DFT results

We ran DFT (r2SCAN) on tetragonal FeMn₂CrN in P4/mmm and found that its interband ε2 (3 eV) is 13 and its interband ε2 (5 eV) is 7.4.
We ran DFT (r2SCAN) on tetragonal Rh₂CrMg in P4/mmm and found that its nearest neighbours (Cr–Rh) is 2.59 Å and its nearest neighbours (Mg–Rh) is 2.70 Å.
We ran DFT (r2SCAN) on SrPd12P6 in R-3m and found that its states at the Fermi level per eV per atom of its element (Sr 4d) is 0.53, its states at the Fermi level per eV per atom of its element (Pd 4d) is 0.42 and its states at the Fermi level per eV per atom of its element (P 3p) is 0.69.
We ran r2SCAN+rVV10 on monoclinic LaSr₂KTe₄ in P2/m and found that its energy above hull is 44 meV/atom, its cohesive energy is 4.23 eV/atom, its density is 4.83 g/cm³ and its formation energy with spin-orbit coupling is -1.842 eV/atom.